Simulation summary

Within PBEsol, the band of the O-H stretch of OH bonded to Si (one mode per cell) at the reacting site after the step O-MoOCl3* + H2S → O-MoOCl2(SH)* + HCl (earlier: MoOCl4 binds at O-H and loses Cl as HCl) on α-cristobalite SiO2(101) with 4.9 single silanols per nm² (1.6 nm² cell) (remark: the product may have lower forms) is found to have a mean length of the stretching bonds of 0.972 Å.